Simulation summary

| formula | case | theory | remark | result |
|---|---|---|---|---|
| reaction Ru(acac)3* + H* → Ru(acac)2* + Hacac* on Al/Ru-terminated RuAl(110) | Hacac: acetylacetone (enol), acac: acetylacetonate | harmonic transition-state theory on rev-vdW-DF2 | this method missed its lab check on barriers; the path may rise further; the barrier may be far too high, as the path may not begin at the reactant's lowest pose; only an estimate, as no saddle converged | log10 of the forward rate constant in s⁻¹ (200 °C, per site at unit coverages) -11.5; log10 of the forward rate constant in s⁻¹ (300 °C, per site at unit coverages) -7.4; log10 of the forward rate constant in s⁻¹ (400 °C, per site at unit coverages) -4.6; log10 of the backward rate constant in s⁻¹ (300 °C, per site at unit coverages) -7.4 |
| Ir(cyclo-CCHCHCHCH)(CH2CHCHCH2)* → Ir(CH2CHCHCH2)* + cyclo-CCHCHCHCH* on Ir(211) | - | harmonic transition-state theory on optB88-vdW//rev-vdW-DF2 | the same calculation in rev-vdW-DF2 missed its lab check on barriers; an adsorbate's ring lies on the surface, and has nearly left its metal | log10 of the forward rate constant in s⁻¹ (200 °C) -0.2; log10 of the forward rate constant in s⁻¹ (300 °C) 2.3; log10 of the forward rate constant in s⁻¹ (400 °C) 4.0 |
| elementary step Ni(CH3N(CH3)CH2CHN(CH3)CH3)Cl2* → NiCl2* + CH3N(CH3)CH2CHN(CH3)CH3* over Al–Ni-terminated NiAl(110) | - | harmonic transition-state theory on r²SCAN+rVV10//rev-vdW-DF2 | the same calculation in rev-vdW-DF2 missed its lab check on barriers | log10 of the forward rate constant in s⁻¹ (200 °C) 8.8; log10 of the forward rate constant in s⁻¹ (300 °C) 9.7; log10 of the forward rate constant in s⁻¹ (400 °C) 10.4; log10 of the backward rate constant in s⁻¹ (300 °C, per site at unit coverages) 8.3 |
| SiBrCl* dissociation to SiBr* and Cl* on Mo/Si-terminated t-MoSi2(110) | - | harmonic transition-state theory on r²SCAN+rVV10//rev-vdW-DF2 | the same calculation in rev-vdW-DF2 missed its lab check on barriers; the saddle is mainly another motion than the bond's breaking | log10 of the forward rate constant in s⁻¹ (200 °C) 8.2; log10 of the forward rate constant in s⁻¹ (300 °C) 8.9; log10 of the forward rate constant in s⁻¹ (400 °C) 9.5; log10 of the backward rate constant in s⁻¹ (300 °C, per site at unit coverages) 7.3 |
| the reaction (CH3)2NNH2* → N(CH3)2* + NH2* on Mo(110) precovered with 4.5 N(CH3)2 per nm² | 1.12 nm² cell | harmonic transition-state theory on RPBE//rev-vdW-DF2 | the layer rearranges into a higher form than its reference, and a lower one may exist; only an estimate, as no saddle converged; may be too fast, as any rise to the separated fragments isn't counted; the reactant is unbound in this method, so this means little | log10 of the forward rate constant in s⁻¹ (200 °C) 9.5; log10 of the forward rate constant in s⁻¹ (300 °C) 10.3; log10 of the forward rate constant in s⁻¹ (400 °C) 10.9 |
| dissociation of adsorbed (CH3)3CNH2 into adsorbed CH3C(CH2)(CH3)NH2 and H on Ru(0001) with 1.9 preadsorbed Cp ligands per nm² | 1.59 nm² cell | harmonic transition-state theory on RPBE//rev-vdW-DF2 | may be too fast, as any rise to the separated fragments isn't counted; the reactant is unbound in this method, so this means little | log10 of the forward rate constant in s⁻¹ (200 °C) 3.1; log10 of the forward rate constant in s⁻¹ (300 °C) 4.7; log10 of the forward rate constant in s⁻¹ (400 °C) 5.8 |
| TiCl4(a) → TiCl3(a) + Cl(a) on Ti5Si3(0001)-Si/Ti | - | harmonic transition-state theory on r²SCAN+rVV10//rev-vdW-DF2 | the same calculation in rev-vdW-DF2 missed its lab check on barriers; run without spin, with rev-vdW-DF2's change with spin added; the program warned about an electronic state; it probably has a faster way to split | log10 of the forward rate constant in s⁻¹ (200 °C) 11.6; log10 of the forward rate constant in s⁻¹ (300 °C) 11.8; log10 of the forward rate constant in s⁻¹ (400 °C) 11.9; log10 of the backward rate constant in s⁻¹ (300 °C, per site at unit coverages) -8.9; log10 of the reaction probability per collision from the gas (300 °C) 0.0 |
| Rh(CO)2* dissociation into Rh(CO)* and CO* on Rh(111) | - | harmonic transition-state theory on r²SCAN+rVV10//rev-vdW-DF2 | the same calculation in rev-vdW-DF2 missed its lab check on barriers; a ligand is bound by another atom than usual; the slab's lower magnetic state isn't used | log10 of the forward rate constant in s⁻¹ (200 °C) 9.4; log10 of the forward rate constant in s⁻¹ (300 °C) 10.1; log10 of the forward rate constant in s⁻¹ (400 °C) 10.5 |
| H2* → 2 H* on the Al-terminated (10-11) surface of Ni2Al3 | - | harmonic transition-state theory on RPBE//rev-vdW-DF2 | - | log10 of the forward rate constant in s⁻¹ (200 °C) 7.3; log10 of the forward rate constant in s⁻¹ (300 °C) 7.7; log10 of the forward rate constant in s⁻¹ (400 °C) 8.0; log10 of the backward rate constant in s⁻¹ (300 °C, per site at unit coverages) 4.2; log10 of the reaction probability per collision from the gas (300 °C) -4.2 |
| reaction Cu(iPr-amd)* → Cu* + iPr-amd* on Al/Cu-terminated θ-CuAl2(101) | iPr-amd: N,N'-diisopropylacetamidinate | harmonic transition-state theory on r²SCAN+rVV10//rev-vdW-DF2 | the same calculation in rev-vdW-DF2 missed its lab check on barriers; the saddle has no imaginary mode on a rigid slab | log10 of the forward rate constant in s⁻¹ (200 °C) 6.4; log10 of the forward rate constant in s⁻¹ (300 °C) 7.5; log10 of the forward rate constant in s⁻¹ (400 °C) 8.3; log10 of the backward rate constant in s⁻¹ (300 °C, per site at unit coverages) 7.1; log10 of the reaction probability per collision from the gas (300 °C) 0.0 |
| Hf(CH3)2* → Hf(CH2)(CH3)* + H* on Si-terminated HfSi(210) (b < c < a) | - | harmonic transition-state theory on rev-vdW-DF2 | this method missed its lab check on barriers | log10 of the forward rate constant in s⁻¹ (200 °C) 3.3; log10 of the forward rate constant in s⁻¹ (300 °C) 5.0; log10 of the forward rate constant in s⁻¹ (400 °C) 6.2; log10 of the backward rate constant in s⁻¹ (300 °C, per site at unit coverages) 7.8 |
| AlH3F* → AlH3* + F* on D0₂₃-ZrAl3(110), Al-terminated | - | harmonic transition-state theory on rev-vdW-DF2 | this method missed its lab check on barriers | log10 of the forward rate constant in s⁻¹ (200 °C) 11.0; log10 of the forward rate constant in s⁻¹ (300 °C) 11.4; log10 of the forward rate constant in s⁻¹ (400 °C) 11.6; log10 of the backward rate constant in s⁻¹ (300 °C, per site at unit coverages) 9.3 |
| dissociation of adsorbed Ni(PF3)4 into adsorbed Ni(PF3)3 and PF3 on the Ni/Si-terminated NiSi(111) surface bearing 5.2 Cl atoms per nm² | 1.54 nm² cell | harmonic transition-state theory on RPBE//rev-vdW-DF2 | the barrier may be too high, as the path starts above the reactants' lowest state; the layer rearranges into a higher form than its reference, and a lower one may exist; the search may have missed a lower arrangement of the layer; may be too fast, as any rise to the separated fragments isn't counted; the reactant is unbound in this method, so this means little | log10 of the forward rate constant in s⁻¹ (200 °C) -2.8; log10 of the forward rate constant in s⁻¹ (300 °C) 0.2; log10 of the forward rate constant in s⁻¹ (400 °C) 2.3 |
| reaction Co(iPr-dad)2* → Co(CH3CH(CH3)NCHCNCH(CH3)CH3)(iPr-dad)* + H* on Si-terminated CoSi2(111) precovered with 4.0 I per nm² | 1.49 nm² cell, iPr-dad: 1,4-diisopropyl-1,4-diazabutadiene | harmonic transition-state theory on RPBE//rev-vdW-DF2 | may be too fast, as any rise to the separated fragments isn't counted; the reactant is unbound in this method, so this means little | log10 of the forward rate constant in s⁻¹ (200 °C) -3.4; log10 of the forward rate constant in s⁻¹ (300 °C) -0.6; log10 of the forward rate constant in s⁻¹ (400 °C) 1.5 |
| HCHO(ads) → CH2(ads) + O(ads) on Al/Cu-terminated η2-CuAl(001) in the b < c < a axis setting | - | harmonic transition-state theory on rev-vdW-DF2 | this method missed its lab check on barriers | log10 of the forward rate constant in s⁻¹ (200 °C) 3.6; log10 of the forward rate constant in s⁻¹ (300 °C) 5.3; log10 of the forward rate constant in s⁻¹ (400 °C) 6.5; log10 of the backward rate constant in s⁻¹ (300 °C, per site at unit coverages) -1.7; log10 of the reaction probability per collision from the gas (300 °C) 0.0 |